Calculated properties

## cubic ordered Sr0.75Ca0.25S in Pm-3m
r²SCAN results
remark: without LO-TO splitting
highest phonon wavenumber at q = 0 (without LO–TO splitting): 236 cm⁻¹